Calculated properties

When L10 FeNi (space group P4/mmm) is calculated with r2SCAN, the shortest Fe–Ni bond length is 2.51 Å.
We ran r2SCAN on cubic Rb2CaNpO6 (space group Fm-3m, cubic) and found that its shortest Np–O bond length is 1.99 Å, its shortest Ca–O bond length is 2.34 Å and its shortest Rb–O bond length is 3.07 Å.
When monoclinic RbSrHgCl5 (space group C2/c, monoclinic) is calculated with r2SCAN+rVV10, the shortest Hg–Cl bond length is 2.50 Å, the shortest Sr–Cl bond length is 2.77 Å and the shortest Rb–Cl bond length is 3.18 Å.
We ran r2SCAN on orthorhombic Yb3CoSn6 (space group Cmcm, orthorhombic) and found that its shortest Co–Sn bond length is 2.48 Å, its nearest-neighbour Sn–Sn distance is 2.96 Å and its shortest Yb–Sn bond length is 3.16 Å.
We ran r2SCAN on monoclinic palladium trichloride (PdCl3) (space group C2/c, monoclinic) and found that its shortest Pd–Cl bond length is 2.32 Å.
When SrNi4Ge6 (space group I-42m) is calculated with r2SCAN, the shortest Ni–Ge bond length is 2.29 Å and the shortest Sr–Ge bond length is 3.18 Å.
We ran r2SCAN on tetragonal RhCu6Au (space group P4/mmm, tetragonal) and found that its nearest-neighbour Cu–Cu distance is 2.58 Å, its shortest Rh–Cu bond length is 2.58 Å and its shortest Cu–Au bond length is 2.61 Å.
We ran r2SCAN on trigonal NaLiSiF6 (space group P312, trigonal) and found that its shortest Si–F bond length is 1.70 Å, its shortest Li–F bond length is 1.99 Å and its shortest Na–F bond length is 2.31 Å.
When tetragonal CdSb2 (space group I4_122, tetragonal) is calculated with r2SCAN+rVV10, the nearest-neighbour Sb–Sb distance is 2.83 Å and the shortest Cd–Sb bond length is 2.90 Å.
We ran r2SCAN+rVV10 on orthorhombic Ca3TeSe2 (space group Immm, orthorhombic) and found that its shortest Ca–Se bond length is 2.94 Å and its shortest Ca–Te bond length is 3.04 Å.
When hexagonal La2Au12Al7 (space group P-6, hexagonal) is calculated with r2SCAN, the shortest Au–Al bond length is 2.55 Å and the shortest La–Au bond length is 3.25 Å.
We ran r2SCAN on orthorhombic HfAlB4 (space group Immm, orthorhombic) and found that its nearest-neighbour B–B distance is 1.74 Å, its shortest Al–B bond length is 2.46 Å and its shortest Hf–B bond length is 2.47 Å.